Computed values

crystal; symmetry; method; ΔE(VB1–VB2) [eV]
C8H5F2N3S; P21/c; r2SCAN+rVV10; 0.00
SrCuInSe3; P21/m; r2SCAN+rVV10; 0.39
C7H13Cl2Mo2NO6; P-1; r2SCAN+rVV10; 0.06
F7SmSn; P21/c; r2SCAN meta-GGA; 0.00